the (010) intermetallic La3Ni4Al2 surface (C2/m) (top layer La3Ni4Al2, then La3Ni4Al2) was studied in r²SCAN, where its outer atoms move out from slab middle (La) equals 0.16 Å and its outer atoms move out from slab middle (Al) equals -0.04 Å. Within r²SCAN, the (100) L10 MnGa surface (top layer a half layer of Mn, then Ga) is found to have a moment within spheres of topmost atoms (Mn) of 3.92 μB.